Calculated properties

Calculations on Mn4GeSe2 (P-3m1) with HSE06 hybrid DFT yield a calculated E_g of 1.43 eV. With r2SCAN meta-GGA, we obtain for Sr2MgAlN3 (Pc) a calculated E_g of 0.00 eV. With HSE06+D3, we obtain for Cr2Sn2S5 (P2/c) a calculated E_g of 1.06 eV. Calculations on CaYPTe (R3m) with HSE06 hybrid DFT yield a calculated E_g of 1.02 eV.